{"compound": "KYSiS4", "space_group": "P21", "system": "at 300 K", "method": "r2SCAN meta-GGA", "frequency at 50% cumulative lattice thermal conductivity for 100 nm grains [cm-1]": 46, "frequency at 90% cumulative lattice thermal conductivity for 100 nm grains [cm-1]": 182}